Calculated properties

| crystal | space group | method | remark | enthalpy of mixing ΔH<sub>mix</sub> from the Fm-3m end members PbSe and MgSe [meV/atom] |
|---|---|---|---|---|
| MgPb3Se4 | Pm-3m | r2SCAN | doubtful: the cell and its end members may not have kept one structure | 95.55 |